| compound | space group | system | functional | remark | QTAIM charge of the La atom with the defect in the +3 charge state [e] | QTAIM charge of the La atom with the defect in the -1 charge state [e] | QTAIM charge of the La atom with the defect in the -3 charge state [e] |
|---|---|---|---|---|---|---|---|
| silicon carbodiimide nitride | Aea2, no. 41 | La substituting for Si | r2SCAN meta-GGA | this charge state isn't settled | 2.12 | 2.08 | 2.00 |